Ni2GeO4 (space group Fd-3m), Bi substituting for Ni, 1 in 8 / r2SCAN+rVV10 / total spin magnetic moment of the cell: 13.01 μB / maximum atom-resolved spin moment: 1.657 μB
tetragonal CuNi₂Co(1 0 0) surface (space group I4/mmm), 7.0 Å film / mTASK / DOS near EF (about ±0.2 eV): 0.724 states/eV per atom / spin polarisation near the Fermi level: -66.09 % / maximum atom-resolved spin moment: 2.215 μB
BeP2 (space group C2/c), V substituting for P (site 1 of 5), 1 in 16 / PBEsol+DMFT / largest screened d-shell local moment in the paramagnetic phase: 3.931 μB / maximum short-time (τ = 0) d-shell moment: 4.048 μB
rhombohedral Al₆Ga₃Zn₂ (space group R3̄m), neutral Ga on the Zn site, 44-atom cell / r²SCAN (remark: doubtful: the cell, or its vacuum, may be too small for this result) / average outward relaxation of the first-neighbor shell around the defect: 0.015 Å